r2SCAN+rVV10 gives AgCuGa2Te2Se2 (No. 5) an incompressibility of 59 GPa.
r2SCAN predicts that BaNiRhCu (No. 160) has a Ba 5d PDOS at EF (states/eV/Ba atom) of 0.084, a Ni 3d PDOS at EF (states/eV/Ni atom) of 0.59, a Rh 4d PDOS at EF (states/eV/Rh atom) of 0.65 and a Cu 3d PDOS at EF (states/eV/Cu atom) of 0.20.
r2SCAN+rVV10 gives BaAgP (No. 187) an electron effective mass for density of states calculations of 5.9 m_0, an effective density of states at the conduction band edge at room temperature of 3.6e+20 cm^-3, an energy difference between the first and second conduction bands of 0.47 eV, an effective mass (holes) of 0.25 m_0, an effective hole mass for density of states calculations of 0.51 m_0 and a NV (300 K) of 9.1e+18 cm^-3.
r2SCAN+rVV10 gives Sn4AsTe7 (No. 164) a volume-normalized absorption cross section of a small nanosphere in water (400–700 nm) of 11 μm²/μm³ and a volume-normalized absorption cross section of a small nanosphere in water (700–1350 nm) of 3.9 μm²/μm³.
r2SCAN gives Ag5Zn2Al (No. 55) a D(EF) of 0.24 per eV per atom.
r2SCAN predicts that TiNbPt2 (No. 123) has a volume-normalized absorption cross section of a small nanosphere in water (400–700 nm) of 13 μm²/μm³ and a volume-normalized absorption cross section of a small nanosphere in water (700–1350 nm) of 4.0 μm²/μm³.
r2SCAN shifted to the HSE06 gap predicts that Ba2Y(BO3)2Cl (No. 11) has a 589 nm refractive index for polarization 37° off the c-axis of 1.72, an index of refraction for b-polarized light (589 nm) of 1.78 and a n (λ = 589 nm, E at 30° to a) of 1.79.
r2SCAN gives Zr3NbV8 (No. 160) a Zr 4d electron count per atom (filled states) of 3.2, a band center ε_4d − EF of occupied Zr states of -1.25 eV, a Nb 4d electron count per atom (filled states) of 4.3, a band center ε_4d − EF of occupied Nb states of -1.33 eV, a V 3d electron count per atom (filled states) of 3.9 and a band center ε_3d − EF of occupied V states of -1.13 eV.